formula	space group	system	theory	remark	result
La₃AuCu₂	P4/mmm, No. 123	-	vdW-DF2	doubtful	density of states within about 0.2 eV of the Fermi energy 0.996 states/eV per atom
BaAuGe2	R-3m	-	PBEsol	without LO-TO splitting	ω_max(Γ) 172 1/cm
TaZrWSi₆	Fmm2, No. 42	-	HSE12s	-	calculated E_gap 0.00 eV
Nb₃Ir	Pm3̄n, No. 223	-	PET-OMAD-S (machine-learned potential)	-	B_0 206 GPa
Cd₆HfO₈	Fm3̄m, No. 225	-	AM05	-	volume per atom 13.9 A^3/atom
Ag₂HgSiS₃Se	Cm, No. 8	-	r2SCAN	-	hole conductivity effective mass (directional harmonic mean) 0.969 m_0
Ca₂GaGe	Amm2, No. 38	-	PET-MAD-S 1.6 (machine-learned potential)	-	lowest optical-branch frequency at the BZ center (negative for an imaginary mode) 110.2 1/cm
Ti₄TaCo₃	P4/mmm, No. 123	ε_[110] = +0.8%, uniaxial	r2SCAN	-	density of states within about 0.2 eV of the Fermi energy 0.966 states/eV per atom; energy difference ΔE with respect to the unstrained lattice 0.357 meV per atom; stress along the uniaxial loading direction (positive for tension) 1.206 GPa
AgGaGeSe4	I-4	-	PET-OMat-S (machine-learned potential)	-	volume per atom 26.4 A^3/atom
La₄Ag₂O	I4/mmm, No. 139	-	PBEsol	-	calculated E_gap 0.00 eV
BaSr₂As₂	P3̄m1, No. 164	-	PBEsol	-	mean clamped-ion dielectric constant 7.698; zero-frequency electronic refractive index (directional average) 2.775
BaSrSn	F-43m	-	r2SCAN	-	volumetric mass density 4.091 g/cc; average distance from each atom to its closest neighbor 3.565 angstrom; lattice constant a 8.233 angstrom; average of the 8 shortest interatomic distances from the Sn site 3.565 angstrom
RbMgP	P4/nmm, No. 129	-	HSE06	-	calculated direct gap E_g,dir 2.378 eV
VFe₄AlGe₂	R3̄m, No. 166	-	PET-OMat-S (machine-learned potential)	-	enthalpy of formation -0.27 eV per atom
YbNi₄Zn	F4̄3m, No. 216	-	MACE-MPA-0 (machine-learned potential)	-	B_0 123 GPa
chalcopyrite cadmium tin arsenide	-	(110) biaxial strain, ε = +1.6%	r2SCAN	-	volume per atom 29.0 A^3/atom